Relaxed structures from a DFT study of N on Si's site at the perfect 60° dislocation in Si (Fd-3m)

They can include metastable forms and reference structures, such as a clean host or a free molecule. Learned potentials proposed many of the starting structures, and made any amorphous part.

The defect in the dipole's cell (NSi575, charge +1), relaxed in r2SCAN:
576
Lattice="18.2425 -18.9558 -1.0481 21.6862 18.9558 0.6063 0 0 15.3992" pbc="T T T"
Si 23.829 -0.395 -0.184
Si 25.966 0.458 -0.2
Si 17.629 -2.76 -0.06
Si 19.813 -16.201 0.004
Si 15.406 -15.428 0.027
Si 22.102 -15.404 0.022
Si 20.048 -6.721 0.05
Si 22.261 -5.921 0.047
Si 15.479 -3.596 0.009
Si 22.109 -3.556 -0.036
Si 24.318 -2.73 -0.018
Si 15.627 -13.082 0.134
Si 22.272 -13.035 0.071
Si 17.836 -12.252 0.087
Si 24.546 -12.269 0.111
Si 17.884 -9.891 0.106
Si 24.594 -9.872 0.107
Si 20.097 -9.085 0.081
Si 13.499 -6.831 0.149
Si 26.846 -6.638 0.117
Si 15.641 -5.949 0.089
Si 29.101 -3.281 0.124
Si 11.3 -3.183 0.145
Si 13.537 -9.148 0.181
Si 26.851 -9.068 0.164
Si 29.098 -5.743 0.176
Si 31.53 -2.575 0.308
Si 10.895 -0.934 0.332
Si 11.337 -9.875 0.352
Si 32.216 -0.241 0.383
Si 9.128 -6.148 0.486
Si 38.793 -0.427 0.504
Si 34.492 0.41 0.492
Si 6.913 -6.788 0.614
Si 9.145 -3.862 0.589
Si 34.841 2.751 0.662
Si 4.993 -2.752 0.758
Si 30.783 3.863 0.914
Si 33.011 6.778 0.891
Si 5.436 -0.415 0.968
Si 7.71 0.308 1.04
Si 1.143 0.411 0.969
Si 30.794 6.146 1.042
Si 29.045 0.957 1.124
Si 8.398 2.618 1.134
Si 28.592 9.862 1.161
Si 10.843 3.29 1.343
Si 10.841 5.744 1.296
Si 13.086 9.063 1.311
Si 26.387 9.153 1.328
Si 28.627 3.196 1.367
Si 17.678 5.912 1.434
Si 24.286 5.942 1.413
Si 13.094 6.635 1.359
Si 19.889 6.709 1.436
Si 26.416 6.842 1.373
Si 19.837 9.072 1.402
Si 15.342 9.866 1.369
Si 22.047 9.878 1.382
Si 22.097 12.237 1.396
Si 15.389 12.264 1.358
Si 17.665 13.021 1.406
Si 24.303 13.069 1.353
Si 24.459 15.419 1.418
Si 15.627 2.725 1.497
Si 22.317 2.752 1.548
Si 17.837 3.547 1.518
Si 24.466 3.591 1.486
Si 17.833 15.39 1.451
Si 20.119 16.186 1.469
Si 13.979 -0.457 1.676
Si 20.543 -0.411 1.727
Si 27.199 -0.278 1.737
Si 16.118 0.388 1.665
Si 22.72 0.41 1.734
Si 16.473 -16.233 1.932
Si 18.724 -15.398 1.926
Si 18.758 -3.566 1.88
Si 25.547 -3.49 1.938
Si 14.378 -2.807 1.929
Si 20.943 -2.758 1.868
Si 18.923 -13.039 1.999
Si 21.164 -12.238 1.995
Si 21.216 -9.87 2.005
Si 16.794 -9.096 2.038
Si 23.456 -9.078 2.021
Si 16.738 -6.742 2.014
Si 23.421 -6.697 1.983
Si 18.923 -5.927 1.968
Si 25.655 -5.877 2.018
Si 27.789 -2.595 1.987
Si 14.571 -12.259 2.068
Si 14.61 -9.923 2.1
Si 27.973 -9.918 2.108
Si 30.228 -6.611 2.124
Si 12.436 -6.188 2.128
Si 12.366 -3.906 2.051
Si 32.514 -5.859 2.221
Si 32.634 -3.463 2.244
Si 31.162 0.729 2.242
Si 10.234 -9.157 2.316
Si 34.984 -2.752 2.33
Si 10.23 -6.858 2.375
Si 35.493 -0.421 2.414
Si 37.76 0.382 2.441
Si 5.865 -5.966 2.563
Si 8.127 -2.955 2.55
Si 5.941 -3.64 2.654
Si 33.942 3.623 2.657
Si 10.848 -0.899 2.778
Si 31.749 2.938 2.754
Si 34.05 5.951 2.779
Si 2.189 -0.399 2.894
Si 4.479 0.397 2.939
Si 8.57 -0.672 2.96
Si 4.946 2.737 2.995
Si 29.707 6.844 3.015
Si 7.295 3.463 3.061
Si 7.417 5.856 3.093
Si 29.694 9.142 3.062
Si 9.707 6.6 3.196
Si 11.961 9.907 3.215
Si 25.302 9.946 3.245
Si 12.153 2.624 3.324
Si 14.287 5.877 3.306
Si 27.542 6.063 3.267
Si 16.522 6.691 3.345
Si 23.185 6.731 3.335
Si 16.483 9.072 3.303
Si 23.134 9.085 3.304
Si 18.722 9.858 3.325
Si 18.775 12.227 3.329
Si 25.342 12.27 3.269
Si 21.016 13.027 3.331
Si 25.552 2.801 3.434
Si 14.403 3.494 3.388
Si 27.63 3.739 3.396
Si 21.004 5.918 3.372
Si 21.192 15.388 3.384
Si 23.435 16.22 3.371
Si 12.693 0.305 3.504
Si 19 2.749 3.466
Si 21.183 3.56 3.455
Si 17.226 -0.423 3.632
Si 19.391 0.402 3.625
Si 23.931 -0.388 3.679
Si 26.099 0.494 3.671
Si 19.794 -16.196 3.845
Si 22.111 -3.553 3.813
Si 17.638 -2.766 3.796
Si 24.326 -2.736 3.833
Si 15.461 -15.431 3.888
Si 22.086 -15.396 3.865
Si 22.265 -13.031 3.919
Si 17.837 -12.251 3.934
Si 20.1 -9.084 3.93
Si 20.05 -6.719 3.897
Si 15.642 -5.956 3.944
Si 22.264 -5.921 3.895
Si 15.49 -3.601 3.854
Si 11.222 -2.998 3.862
Si 15.628 -13.077 3.97
Si 24.54 -12.268 3.958
Si 17.887 -9.89 3.955
Si 24.589 -9.874 3.955
Si 26.845 -9.076 4.013
Si 26.837 -6.65 3.965
Si 29.087 -5.762 4.022
Si 29.077 -3.311 3.966
Si 13.543 -9.182 4.059
Si 13.513 -6.871 4.054
Si 11.337 -9.901 4.206
Si 31.501 -2.645 4.164
Si 32.057 -0.314 4.168
Si 9.137 -6.097 4.328
Si 34.397 0.408 4.308
Si 9.137 -3.798 4.417
Si 38.803 -0.43 4.351
Si 6.923 -6.754 4.461
Si 34.924 2.731 4.535
Si 5.021 -2.763 4.634
Si 30.779 3.795 4.738
Si 33.011 6.747 4.743
Si 1.129 0.417 4.811
Si 5.538 -0.433 4.863
Si 30.799 6.089 4.892
Si 7.881 0.283 4.978
Si 8.43 2.622 4.994
Si 28.596 9.896 5.009
Si 10.846 5.748 5.149
Si 26.39 9.176 5.144
Si 10.857 3.297 5.201
Si 13.097 6.637 5.209
Si 26.42 6.866 5.154
Si 13.087 9.063 5.16
Si 15.342 9.864 5.215
Si 22.048 9.877 5.238
Si 15.391 12.259 5.201
Si 24.308 13.069 5.218
Si 15.621 2.726 5.348
Si 28.709 2.997 5.339
Si 24.451 3.592 5.35
Si 17.674 5.909 5.288
Si 24.295 5.946 5.255
Si 19.886 6.706 5.293
Si 19.836 9.072 5.256
Si 22.099 12.239 5.251
Si 17.665 13.016 5.252
Si 17.835 15.381 5.293
Si 24.474 15.421 5.284
Si 20.117 16.185 5.315
Si 22.306 2.755 5.398
Si 17.84 3.542 5.375
Si 13.847 -0.503 5.5
Si 16.015 0.376 5.5
Si 20.557 -0.413 5.559
Si 22.722 0.412 5.551
Si 18.763 -3.571 5.734
Si 20.946 -2.761 5.718
Si 27.24 -0.322 5.667
Si 16.496 -16.241 5.797
Si 18.74 -15.402 5.793
Si 21.159 -12.242 5.848
Si 23.414 -6.706 5.835
Si 18.931 -5.93 5.819
Si 12.294 -3.739 5.814
Si 25.538 -3.509 5.791
Si 14.381 -2.812 5.767
Si 27.785 -2.641 5.845
Si 18.916 -13.041 5.853
Si 14.595 -12.274 5.922
Si 21.212 -9.873 5.858
Si 16.8 -9.095 5.889
Si 23.452 -9.086 5.873
Si 16.746 -6.741 5.865
Si 12.389 -6.065 5.943
Si 25.649 -5.892 5.871
Si 14.628 -9.949 5.959
Si 27.972 -9.918 5.957
Si 30.226 -6.616 5.974
Si 32.519 -5.885 6.072
Si 32.644 -3.5 6.087
Si 10.239 -9.145 6.155
Si 10.223 -6.843 6.214
Si 34.987 -2.768 6.172
Si 35.467 -0.433 6.219
Si 31.36 0.633 6.186
Si 37.751 0.378 6.275
Si 5.891 -5.984 6.437
Si 8.187 -2.957 6.428
Si 29.085 0.885 6.382
Si 5.988 -3.647 6.528
Si 34.001 3.63 6.508
Si 31.83 2.908 6.558
Si 34.075 5.954 6.63
Si 2.166 -0.393 6.724
Si 4.437 0.413 6.746
Si 4.939 2.746 6.831
Si 29.705 6.855 6.847
Si 8.77 -0.731 6.921
Si 7.291 3.478 6.898
Si 7.415 5.865 6.937
Si 29.7 9.151 6.9
Si 9.705 6.604 7.045
Si 27.501 6.181 7.079
Si 11.961 9.905 7.065
Si 25.325 9.918 7.1
Si 25.362 12.252 7.124
Si 12.152 2.591 7.182
Si 14.395 3.483 7.24
Si 27.581 3.899 7.161
Si 14.281 5.869 7.158
Si 21.017 5.915 7.223
Si 16.515 6.689 7.196
Si 23.2 6.729 7.185
Si 16.477 9.072 7.154
Si 23.144 9.083 7.157
Si 18.715 9.858 7.176
Si 18.768 12.227 7.179
Si 21.007 13.027 7.18
Si 21.181 15.388 7.231
Si 23.417 16.226 7.214
Si 19.015 2.75 7.325
Si 25.571 2.797 7.275
Si 21.206 3.556 7.324
Si 17.226 -0.419 7.448
Si 12.753 0.275 7.428
Si 23.826 -0.402 7.519
Si 19.404 0.4 7.456
Si 25.966 0.444 7.504
Si 17.63 -2.761 7.641
Si 19.813 -16.202 7.706
Si 22.101 -15.404 7.721
Si 22.259 -5.925 7.748
Si 15.479 -3.598 7.71
Si 22.106 -3.56 7.665
Si 24.315 -2.739 7.682
Si 15.484 -15.432 7.761
Si 15.624 -13.081 7.838
Si 22.269 -13.035 7.77
Si 17.835 -12.251 7.791
Si 24.544 -12.272 7.81
Si 17.883 -9.891 7.81
Si 24.591 -9.877 7.807
Si 20.097 -9.087 7.783
Si 13.499 -6.834 7.85
Si 20.047 -6.723 7.752
Si 26.839 -6.652 7.817
Si 15.642 -5.951 7.79
Si 29.086 -3.317 7.823
Si 11.299 -3.187 7.848
Si 13.54 -9.152 7.88
Si 26.847 -9.077 7.865
Si 29.092 -5.767 7.877
Si 31.53 -2.686 8.013
Si 10.894 -0.937 8.034
Si 11.34 -9.879 8.051
Si 32.245 -0.401 8.066
Si 9.129 -6.152 8.192
Si 38.795 -0.428 8.202
Si 34.505 0.363 8.19
Si 6.927 -6.829 8.335
Si 9.144 -3.865 8.293
Si 34.947 2.698 8.378
Si 4.992 -2.751 8.46
Si 30.767 3.875 8.475
Si 33.029 6.772 8.579
Si 5.434 -0.414 8.669
Si 7.709 0.308 8.74
Si 1.144 0.411 8.669
Si 30.819 6.141 8.733
Si 29.041 0.91 8.82
Si 8.395 2.619 8.832
Si 28.619 9.806 8.898
Si 10.841 3.289 9.041
Si 10.839 5.744 8.995
Si 26.429 6.834 9.045
Si 13.085 9.061 9.011
Si 26.396 9.145 9.021
Si 28.664 3.156 9.061
Si 17.676 5.913 9.134
Si 24.299 5.935 9.112
Si 13.092 6.634 9.059
Si 19.888 6.709 9.137
Si 19.835 9.073 9.101
Si 15.341 9.862 9.071
Si 22.045 9.878 9.082
Si 22.095 12.238 9.095
Si 15.389 12.257 9.063
Si 17.664 13.018 9.106
Si 24.3 13.07 9.054
Si 17.832 15.386 9.15
Si 24.457 15.421 9.118
Si 15.625 2.723 9.197
Si 17.834 3.546 9.219
Si 24.52 3.587 9.224
Si 20.118 16.186 9.169
Si 22.355 2.754 9.27
Si 13.976 -0.462 9.376
Si 20.545 -0.411 9.429
Si 16.115 0.385 9.364
Si 22.724 0.408 9.438
Si 27.187 -0.298 9.452
Si 18.749 -15.397 9.643
Si 18.758 -3.568 9.582
Si 25.544 -3.496 9.639
Si 14.375 -2.815 9.629
Si 20.943 -2.759 9.569
Si 16.51 -16.241 9.669
Si 18.926 -13.038 9.702
Si 21.166 -12.238 9.696
Si 21.218 -9.869 9.706
Si 16.789 -9.099 9.742
Si 23.457 -9.079 9.722
Si 16.735 -6.747 9.716
Si 23.42 -6.699 9.684
Si 18.921 -5.929 9.67
Si 25.655 -5.882 9.719
Si 27.787 -2.61 9.689
Si 14.567 -12.261 9.777
Si 14.602 -9.927 9.806
Si 27.972 -9.92 9.81
Si 30.227 -6.617 9.83
Si 12.431 -6.201 9.829
Si 12.363 -3.917 9.752
Si 32.517 -5.88 9.937
Si 31.162 0.607 9.891
Si 32.018 2.735 9.937
Si 10.231 -9.18 10.018
Si 32.639 -3.493 9.967
Si 34.987 -2.767 10.035
Si 10.227 -6.877 10.078
Si 35.506 -0.438 10.121
Si 37.772 0.378 10.145
Si 5.867 -5.972 10.26
Si 8.126 -2.954 10.25
Si 5.941 -3.644 10.352
Si 34.037 3.645 10.375
Si 10.847 -0.902 10.479
Si 34.035 5.966 10.492
Si 2.188 -0.398 10.595
Si 4.477 0.402 10.637
Si 8.569 -0.672 10.66
Si 4.947 2.741 10.694
Si 7.296 3.464 10.76
Si 7.417 5.856 10.793
Si 29.76 6.683 10.785
Si 29.73 9.026 10.8
Si 27.539 6.072 10.946
Si 9.707 6.599 10.897
Si 11.961 9.903 10.918
Si 25.306 9.938 10.938
Si 12.149 2.623 11.023
Si 14.285 5.876 11.005
Si 16.52 6.692 11.046
Si 23.19 6.729 11.031
Si 16.48 9.072 11.006
Si 23.135 9.083 11.001
Si 18.719 9.859 11.026
Si 18.773 12.227 11.03
Si 25.344 12.263 10.965
Si 21.013 13.028 11.031
Si 14.398 3.493 11.085
Si 27.769 3.772 11.12
Si 21.007 5.916 11.069
Si 21.19 15.388 11.084
Si 23.433 16.22 11.071
Si 12.691 0.303 11.204
Si 18.998 2.745 11.164
Si 25.665 2.816 11.175
Si 21.183 3.557 11.155
Si 17.22 -0.431 11.331
Si 19.385 0.396 11.324
Si 23.935 -0.38 11.383
Si 26.106 0.498 11.383
Si 22.116 -3.547 11.514
Si 17.628 -2.778 11.496
Si 24.332 -2.728 11.535
Si 19.812 -16.197 11.558
Si 15.455 -15.429 11.602
Si 22.098 -15.395 11.57
Si 22.269 -13.029 11.62
Si 17.84 -12.25 11.635
Si 20.102 -9.083 11.63
Si 20.053 -6.717 11.598
Si 15.621 -5.982 11.645
Si 22.267 -5.916 11.596
Si 15.48 -3.62 11.554
Si 11.221 -3.003 11.559
Si 15.629 -13.075 11.676
Si 24.544 -12.265 11.658
Si 17.888 -9.889 11.657
Si 24.592 -9.871 11.656
Si 26.848 -9.071 11.714
Si 26.84 -6.643 11.667
Si 29.09 -5.754 11.725
Si 29.081 -3.298 11.673
Si 13.493 -9.239 11.764
Si 13.488 -6.914 11.755
Si 11.273 -9.993 11.908
Si 31.502 -2.621 11.869
Si 32.071 -0.277 11.897
Si 9.136 -6.101 12.025
Si 34.409 0.403 12.007
Si 6.926 -6.77 12.15
Si 9.136 -3.802 12.115
Si 38.805 -0.434 12.059
Si 5.018 -2.753 12.325
Si 34.913 2.721 12.28
Si 1.132 0.417 12.514
Si 32.911 6.62 12.473
Si 5.536 -0.427 12.559
Si 7.88 0.287 12.677
Si 8.431 2.624 12.694
Si 30.727 5.749 12.719
Si 28.604 9.874 12.698
Si 10.846 5.748 12.85
Si 26.392 9.171 12.839
Si 10.857 3.297 12.901
Si 13.097 6.636 12.91
Si 26.425 6.862 12.854
Si 13.087 9.062 12.863
Si 15.343 9.861 12.923
Si 22.047 9.878 12.933
Si 22.098 12.238 12.947
Si 15.391 12.255 12.917
Si 24.308 13.065 12.914
Si 15.615 2.723 13.044
Si 24.466 3.595 13.041
N 30.56 3.991 13.016
Si 17.673 5.908 12.985
Si 24.298 5.948 12.951
Si 19.886 6.706 12.989
Si 19.835 9.072 12.953
Si 17.666 13.014 12.957
Si 17.836 15.379 13.002
Si 24.474 15.419 12.981
Si 20.118 16.182 13.018
Si 22.317 2.756 13.087
Si 28.942 3.221 13.093
Si 17.831 3.54 13.068
Si 13.845 -0.505 13.198
Si 16.012 0.374 13.199
Si 22.719 0.413 13.25
Si 20.555 -0.412 13.257
Si 18.763 -3.57 13.433
Si 20.946 -2.758 13.417
Si 27.277 -0.248 13.368
Si 16.493 -16.234 13.509
Si 18.739 -15.399 13.492
Si 21.165 -12.238 13.548
Si 23.425 -6.691 13.535
Si 18.93 -5.927 13.518
Si 12.292 -3.745 13.512
Si 25.557 -3.475 13.493
Si 14.378 -2.815 13.465
Si 18.922 -13.039 13.552
Si 14.606 -12.259 13.625
Si 21.219 -9.867 13.557
Si 16.799 -9.09 13.587
Si 23.459 -9.075 13.572
Si 16.746 -6.739 13.564
Si 12.384 -6.071 13.641
Si 25.662 -5.867 13.571
Si 27.809 -2.584 13.551
Si 14.627 -9.94 13.659
Si 27.974 -9.913 13.658
Si 30.228 -6.607 13.677
Si 32.515 -5.858 13.777
Si 32.639 -3.46 13.803
Si 10.229 -9.156 13.854
Si 10.22 -6.851 13.909
Si 34.988 -2.755 13.876
Si 35.464 -0.42 13.936
Si 31.37 0.79 13.855
Si 37.75 0.383 13.976
Si 5.885 -5.968 14.113
Si 8.188 -2.954 14.124
Si 29.11 1.02 14.066
Si 5.985 -3.636 14.215
Si 31.608 3.15 14.183
Si 33.874 3.685 14.164
Si 34.089 5.984 14.344
Si 2.168 -0.395 14.425
Si 4.438 0.414 14.447
Si 4.947 2.746 14.535
Si 29.69 6.846 14.55
Si 8.771 -0.729 14.618
Si 7.296 3.479 14.601
Si 7.417 5.867 14.638
Si 29.695 9.144 14.595
Si 9.707 6.607 14.745
Si 27.478 6.204 14.804
Si 11.962 9.911 14.766
Si 25.324 9.915 14.796
Si 25.362 12.25 14.819
Si 12.153 2.592 14.882
Si 14.395 3.483 14.939
Si 27.57 3.928 14.855
Si 14.283 5.869 14.858
Si 21.016 5.916 14.919
Si 16.517 6.687 14.896
Si 23.198 6.733 14.88
Si 16.479 9.068 14.856
Si 23.141 9.086 14.851
Si 18.717 9.857 14.876
Si 18.771 12.225 14.881
Si 21.01 13.025 14.88
Si 21.183 15.385 14.933
Si 23.419 16.224 14.913
Si 19.004 2.749 15.013
Si 25.571 2.804 14.964
Si 21.191 3.556 15.003
Si 17.224 -0.418 15.146
Si 12.754 0.277 15.127
Si 19.401 0.401 15.154
